MACE-MPA-0 (machine-learned potential) run on ZrMoSn2S8 (C2/m) finished: G_H = 21.76 GPa, modulus of elasticity (Hill average) = 54.11 GPa, polycrystalline Poisson's ratio ν (Hill average) = 0.244, polycrystalline longitudinal elastic wave velocity v_l = 3.977 km s⁻¹, v_t (polycrystal) = 2.315 km s⁻¹, Debye temperature Θ_D from the average sound velocity = 268.0 K
MS0 run on tetragonal SrPd2GaP (I4mm) finished: average DOS within approximately ±0.2 eV of the Fermi level = 0.543 states/eV per atom
PET-OMAD-S (machine-learned potential) run on orthorhombic NbV5 (Cmmm), (001) biaxial strain, ε = -1.5% finished: strain energy = 3.990 meV atom⁻¹, mean biaxial stress (tension positive) = -3.194 GPa
r2SCAN run on orthorhombic MgZnLa2Ge2 (Immm) finished: Debye temperature Θ_D from the average sound velocity = 295.0 K